DFT results

Ag3PdZn2Si4 in C2
functional: r²SCAN
remark: doubtful: the cell and its end members may not have kept one structure
energy of mixing from Pd2ZnSi2 and Ag2ZnSi2 in the C2/m structure: -4.499 meV/atom

AgPdZnSi2 in C2
functional: r2SCAN+D3(BJ)-ATM
remark: doubtful
energy of mixing from Pd2ZnSi2 and Ag2ZnSi2 in the C2/m structure: 6.015 meV/atom